Simulation summary

## PbCdSTe (Pmm2)
PBEsol results
remark: doubtful
N(E) within ~0.2 eV of E_F: 0.212 states/eV per atom

## molybdenum mononitride (P6_3/mmc, hexagonal), pressure: 8 GPa
PBE results
calculated E_g: 0.0 eV
experiment: MoN (phase not stated) at ambient pressure: band gap = 0 eV (a metal, no gap)